1. B2 HfCo (Pm-3m), at 12 GPa: DFT (PBE) (remark: not the ground state) calculated VBM–CBM gap 0.0 eV
2. monoclinic CaCl5Cr (C2/c), treated as non-magnetic: DFT (PBEsol) energy relative to the FM-initialized state 1542 meV per Cr atom
3. S2V, ultrathin sheet, lattice parameters set to WS2 values: DFT (PBE) (remark: without LO-TO splitting) highest phonon wavenumber at q = 0 (without LO–TO splitting) 424 cm⁻¹
4. orthorhombic Co8NbTi2W (Pmm2), under biaxial strain of +1% in the (010) plane: DFT (PBEsol) maximum distance from W to its first-shell neighbors 2.875 angstrom, (010) out-of-plane strain -0.712 %
5. Co2Cu (P-3m1), +2% biaxial strain in the (0001) plane: MEAM (force field) E_strain 8.384 meV per atom, average of the two in-plane principal stresses (tension taken as positive) 5.621 GPa
6. tetragonal RhY2Zn (P4/mmm), (001) in-plane biaxial strain of +3%, no out-of-plane cell relaxation: DFT (PBE) (remark: without LO-TO splitting) highest phonon wavenumber at q = 0 (without LO–TO splitting) 173 cm⁻¹
7. rhombohedral AlIn3N4 (R3m), under biaxial strain of -1% in the (10-10) plane: GFN1-xTB (tight binding) E_strain 1.335 meV per atom, average of the two in-plane principal stresses (tension taken as positive) -1.337 GPa
8. trigonal PdPtSe2Te2 (P3m1), uniaxially strained by +1% along [11-20]: DFT (PBEsol) volume per atom 22 Å³/atom
9. orthorhombic Al4As3Sb (Amm2), lattice parameters set to Ga4As3Sb values: PET-MAD-S 1.6+D3(BJ) (machine-learned potential) Voigt–Reuss–Hill shear modulus 35.97 GPa, aggregate Young's modulus Y (VRH) 91.42 GPa, Poisson's ratio (Hill) 0.271, longitudinal sound speed in the polycrystalline material 5.386 km s⁻¹, aggregate shear-wave velocity V_S 3.020 km s⁻¹, Debye temperature derived from elastic moduli 347.3 K
10. monoclinic AlN2Y (C2/m): DFT (PBEsol) frequency of the lowest Γ-point optical mode (negative values denote imaginary frequencies) -107.9 cm⁻¹
11. tetragonal InN5Sc4 (I4/mmm): DFT (PBEsol) formation energy per atom -1.6 eV/atom
12. cubic Ca3O4Zn (Pm-3m): SevenNet-0 (machine-learned potential) formation energy per atom -2.5 eV/atom
13. wurtzite AlAs (P63mc): HSE06@PBE calculated VBM–CBM gap 2.4 eV; vs experiment: AlAs (F-43m): band gap = 2.17 eV (298 K)
14. hexagonal La4N2O3 (P-6m2), 1.5 GPa: revPBE (remark: doubtful: the gap is so narrow that the bands may be crossed or inverted) calculated VBM–CBM gap 0.1 eV
15. trigonal Mo2SeTe7W2 (P3m1): rev-vdW-DF2 hole effective mass (harmonic mean over directions) 1.359 m_0
16. rhombohedral Ca2FSb (R-3m): HSE06@PBE calculated VBM–CBM gap 1.4 eV